DFT results

Crystal, Symmetry, System, observed, Theory, Remark, Enthalpy of formation [eV/atom]
ZrWO4, Pc, -, -, DFT-HSE06, -, -2.51
HfGaZn, Imma, -, -, r2SCAN+SOC, -, -0.40
Ag2PdPt5, Amm2, -, -, AM05, -, 0.05
TaWSSe3, P3m1, -, -, HSE06+D3(BJ), -, -0.86
SrAgGa2Sn, Imm2, -, -, SevenNet-l3i5 (machine-learned potential), -, -0.39
Au5Ag, P-62m, -, -, DFT-r2SCAN, -, -0.03
ZrSnS2Se2, Cm, -, -, r2SCAN+D3(BJ), -, -1.06
In3GaP2As2, P3m1, -, -, MS2, -, -0.25
Mg3Ir2Cu, Cmmm, -, -, DFT-PBEsol, -, -0.20
Al4NP3, P-4m2, -, -, SevenNet-l3i5+D3(BJ) (machine-learned potential), -, -0.67
W5TaN6, P3m1, -, -, PET-OMat-S (machine-learned potential), -, -0.25
CaCd2O3, P-3m1, -, -, DFT-r2SCAN, -, -1.94
ZnIn3PTe4, P1, -, -, r2SCAN+D3(BJ), -, -0.45
Au2Al, P-62m, -, Au2Al (phase not stated): formation enthalpy -25 kcal/mol (298 K), DFT-PBEsol, -, -0.29
Cs2PtC2, P-3m1, -, -, DFT (LDA), doubtful: it includes the strain energy of another functional's geometry, -0.03
Ba6HfO8, Fm-3m, -, -, r2SCAN+rVV10, -, -3.06
Ru2AlSi, Fm-3m, -, -, DFT-PBEsol, -, -0.74
Sn2PtSe3S3, P1, -, -, DFT-PBEsol, doubtful: it includes the strain energy of another functional's geometry, -0.43
HfTeH2, R-3m, -, -, RPA@r2SCAN, -, -0.53
HfTiTe4, I-4m2, -, -, SCAN+rVV10, doubtful: it includes the strain energy of another functional's geometry, -0.57
Y2Ru2Ga, Immm, -, -, DFT-r2SCAN, -, -0.52
TiMnIrNi, Pmmm, -, -, r2SCAN-L, not the ground state; doubtful: it includes the strain energy of another functional's geometry, -0.53
Pt2CdCu, P4mm, -, -, DFT-r2SCAN, -, -0.13
C40 TaGe2, P6422, -, -, DFT-HSE06, -, -0.28
ordered CdS0.25Se0.25Te0.5, Cm, -, -, vdW-DF3-opt2, -, -0.47
ordered Cd0.25Hg0.75Te0.5Se0.5, C2, -, -, PET-OMat-S (machine-learned potential), -, -0.26
Sc3Zn2Ga, P-3m1, -, -, MS1, -, -0.51
CsBaCO3F, P-6m2, -, -, vdW-DF2, -, -2.66
ZrVCr4, F-43m, -, -, DFT-HSE06, -, 0.78
ordered Cd0.75Hg0.25Se, R3m, -, -, PET-OMat-S (machine-learned potential), -, -0.51
CaInAlCl4F2, C2, -, -, optPBE-vdW, -, -2.42
LaLuH4, P4/nmm, "SL with (m, n) = (2, 2)", -, PBEsol+SOC, doubtful: it includes the strain energy of another functional's geometry, -0.68